WMoTe4 (Cmm2) by r2SCAN+rVV10 => cell volume per atom 26 Å^3/atom
LaTiAs2 (R-3m) by r2SCAN meta-GGA => cell volume per atom 23 Å^3/atom
VPd$_2$Pt (P4/mmm), (100)-plane biaxial strain: -1.6% by HSE06 hybrid DFT => cell volume per atom 14 Å^3/atom
AgGeSeS2 (C2/m) by HSE06+D3(BJ) => cell volume per atom 22 Å^3/atom
ordered Na$_{0.5}$Li$_{0.5}$AlTe$_2$ (I-4) by r2SCAN+D3(BJ) => cell volume per atom 32 Å^3/atom
NbSiSb (P4/nmm) by PET-MAD-S 1.6 (machine-learned potential) => cell volume per atom 18 Å^3/atom
stannite copper cadmium germanium selenide (I-42m), under uniaxial strain of +1.6% in the [100] direction by DFT (PBEsol) => cell volume per atom 23 Å^3/atom
PtAu$_5$ (Cmmm) by DFT (PBEsol) => cell volume per atom 17 Å^3/atom